First-principles data

We ran HSE06//r2SCAN+rVV10 on the removal of one surface atom as SiH4(g) on 4H-SiC(000-1), with one H on each top C atom, after adsorbing 2.0 H per nm² (0.98 nm² cell) (remark: not checked against measurements; a rebuilt layer, which a real surface needn't reach; an upper bound; on the hexagonally stacked one of this polytype's two terraces) and found that its removal energy (at the easiest site found, with any ligands taken from the surface) is 5.67 eV. We ran rev-vdW-DF2//r2SCAN+rVV10 on the removal of one surface atom as ZrCl(g) on bare ZrN(100) following chlorine adsorption, 2.4 × 10¹⁴ cm⁻² Cl added (lateral cell area of 0.84 nm²) (remark: not checked against measurements; an upper bound) and found that its removal energy (at the easiest site found, with any ligands taken from the surface) is 8.80 eV.